{"compound": "LiLaTi2O6", "space_group": "Pmmm", "method": "r2SCAN meta-GGA", "density [g/cm³]": 4.77, "energy above competing phases [meV/atom]": 47, "cohesive energy [eV/atom]": 6.51}
{"compound": "NaMgAlF6", "space_group": "R3", "method": "r2SCAN meta-GGA", "density [g/cm³]": 3.02, "energy above competing phases [meV/atom]": 11, "cohesive energy [eV/atom]": 4.97}
{"compound": "W3Si6C6N14", "space_group": "P-62m", "system": "no spin", "method": "r2SCAN+rVV10", "density [g/cm³]": 5.76, "cohesive energy [eV/atom]": 6.55}
{"compound": "LiBF4", "space_group": "I41/a", "method": "r2SCAN meta-GGA", "density [g/cm³]": 2.42, "cohesive energy [eV/atom]": 5.02, "experiment": "LiBF4 (P3121): density = 1.967 g/cm³"}
{"compound": "BaCd2P2", "space_group": "P-3m1", "method": "r2SCAN+rVV10", "density [g/cm³]": 5.56, "energy above competing phases [meV/atom]": -85, "cohesive energy [eV/atom]": 3.15}
{"compound": "Ta3Fe5B2", "space_group": "P4/mbm", "system": "no spin", "method": "DFT (PBE)", "density [g/cm³]": 12.25, "cohesive energy [eV/atom]": 6.60, "states at Fermi level [per eV per atom]": 0.47}
{"compound": "La2Al3", "space_group": "Cmcm", "method": "r2SCAN meta-GGA", "density [g/cm³]": 4.33, "energy above competing phases [meV/atom]": 41, "cohesive energy [eV/atom]": 4.20, "states at Fermi level [per eV per atom]": 0.56}
{"compound": "MgMn2Te3", "space_group": "P63/mcm", "method": "r2SCAN+rVV10", "density [g/cm³]": 5.77, "energy above competing phases [meV/atom]": 20, "cohesive energy [eV/atom]": 3.40}